Calculated properties

crystal  symmetry  method  result
(011)-oriented Ba6Ti3Te2O18 surface  Immm  r²SCAN  surface energy 0.8 J/m2
(100)-oriented RaRh2P4 surface  I4/mmm  r²SCAN  surface energy 0.8 J/m2
Li3SF  Pm-3m  r²SCAN  volume 11 Å³/atom
Dy3ThRu3  R3m  r²SCAN  shear modulus 41 GPa; Young's modulus 110 GPa